{"compound": "BaSrAt4", "space_group": "P-3m1", "system": "2 + 2 superlattice", "method": "r²SCAN+D3(BJ)", "formation energy per atom [eV/atom]": -1.99}
{"compound": "Ti6InSn", "space_group": "P2_1/m", "system": "2 + 2 superlattice", "method": "r2SCAN meta-GGA", "formation energy per atom [eV/atom]": -0.26}